Simulation summary

Q: What does ωB97M-V//ωB97X-D3(BJ) give for the gas-phase dissociative electron attachment e⁻ + SiCl(OEt) → SiCl + OEt⁻ (remark: not checked against measurements)?
A: The thermodynamic threshold energy at 0 K is 3.27 eV.

Q: What does RPBE//rev-vdW-DF2 give for Si3H8* + Br* → SiH3SiH2SiH2* + HBr* on Si-terminated NbSi2(10-12) (remark: only an estimate, as no saddle converged)?
A: The E_a relative to separately adsorbed reactants is 1.50 eV.

Q: What does RPBE//rev-vdW-DF2 give for breakdown of CH2CCHCH already adsorbed on iridium (111) into C2H2* and CH2C*?
A: The activation barrier relative to the adsorbed reactant is 1.03 eV.

Q: What does RPBE ΔSCF on r2SCAN+rVV10 geometries give for a C atom (in C3H7Si; bonded to 2 H, C and Si) of reacted Si(nPr)Cl3 (split into C3H7Si (on Mo) and 3 × Cl (on Mo)) on clean (110) surface of molybdenum (surface coverage 0.89 nm⁻²) (remark: its lab check passed, but had no case like this; other products may be lower)?
A: The C 1s BE (vs. E_F, one-point calibration to experiment) is 283.90 eV.

Task: estimate the r2SCAN+rVV10 result for Li and Sc co-doped wurtzite ZnO (25% and 25% of cation sites, respectively) (0 GPa, Zn24Li12Sc12O48 quasirandom supercell, single configuration) (remark: not checked against measurements).
Answer: k_t² 44.3 %

Task: estimate the HSE06 on r2SCAN geometries result for a Ga atom (bonded to 4 O; 3.64 Å from the defect) at an O vacancy holding one H (charge +1; as H on metal; the missing O was bonded to 2 In and 1 Ga; nearest metals Ga at 1.7 Å, In at 2.2 Å, In at 2.3 Å, Zn at 2.7 Å and Zn at 3.5 Å) in amorphous In-Ga-Zn oxide (In:Ga:Zn = 4:2:3) (remark: such values missed their lab check; a learned potential made the glass).
Answer: ⁷¹Ga C_Q 13.1 MHz

Task: estimate the r2SCAN+rVV10 result for the reaction 1/2 H2(g) → H(surface) on H-covered Ru(0001) at a coverage of 23.8 H atoms/nm², starting from the clean surface (0.76 nm² surface cell) (remark: this method missed its lab check).
Answer: cumulative average reaction energy up to this coverage, starting from zero -0.35 eV and average ΔE of reaction over the coverage range from 15.9 per nm² to the present coverage 0.29 eV

Task: estimate the B3LYP-D4/C-PCM result for the aqueous cleavage of the Ti-O bond of Ti(OH)3-OSi(OH)3 (a cluster model of a silicate of Ti) by OH⁻ (3 further explicit waters, etchant at 1 mol/L, hydrolysis) (remark: this method missed its lab check; the vibrations don't confirm a saddle; the metal has fewer neighbors than in many solids, so may react far more easily than its film; the metal may hold too few waters; ωB97M-V's barriers on metals are below measured ones; forms with a further bridge, which can be much lower, were left out).
Answer: increase in Gibbs energy at 25 °C across the pair of points setting the barrier in ωB97M-V 46.0 kJ mol⁻¹

Task: estimate the r2SCAN on r2SCAN+rVV10 geometries result for one H2 molecule in a-SiCN:H with 21 at.% H (modeled as Si46N32C26H28) (bottleneck of one simulation box, ring composition Si6C3N3, nearest atom of the unperturbed glass 1.46 Å from the center, minimum guest–host separation r(H···H) = 1.81 Å) (remark: not checked against measurements; the glass is a bond-switching model; for the intact gas, which may also react with the glass).
Answer: permeation barrier (highest point on the lowest-barrier path through the glass, relative to the free gas) 1.65 eV and migration barrier from the lowest-energy site to the highest saddle point on the most favorable path through the glass 1.64 eV

Task: estimate the PBE0-D3(BJ)/SMD//B3LYP-D4 result for Al–N scission by 2 HF(aq) in the Al(OH)2(H2O)-NHAl(OH)2(H2O) cluster representing AlN (via initial addition of the incoming ligand to the metal, 1 M etchant as a preformed complex, 3 added explicit waters) (remark: this method missed its lab check; the change with temperature is unreliable; rough, as its top isn't a saddle; the metal has fewer neighbors than in many solids, so may react far more easily than its film; the metal may hold too few waters; ωB97M-V's barriers on metals are below measured ones; forms with a further bridge, which can be much lower, were left out).
Answer: common logarithm of the transition-state theory (TST) rate per bond per second with 1 molar pre-associated etchant at 80 °C 5.0

Q: What does CCSD(T)//ωB97X-D3(BJ) give for the dissociative (e,2e) ionization of gas-phase ZrF2(OH) to OH⁺ and neutral ZrF2 (remark: not checked against measurements; a ground state's spin is unsure)?
A: The thermodynamic threshold energy at 0 K is 18.75 eV.

Task: estimate the r2SCAN result for the Sn_{Ga}–V_{Ga} complex in IGZO (space group P2/m) (host with row-type Ga–Zn order, defect in charge state q = -2).
Answer: Bader effective charge of an individual O atom at a distance of 1.4 Å from the defect center -1.25 e, Bader effective charge of an individual O atom at a distance of 1.8 Å from the defect center -1.28 e, O Bader charge (mean of 4 atoms, 2.9 Å from defect centre) -1.29 e, Zn Bader charge (mean of 4 atoms, 2.9 Å from defect centre) 1.33 e, net Bader charge of one oxygen atom located 3.4 Å from the center of the defect, for the lower-valued of 2 kinds of site there -1.30 e and Bader charge of one O atom 3.4 Å from the defect center (higher value of the 2 types at that distance) -1.23 e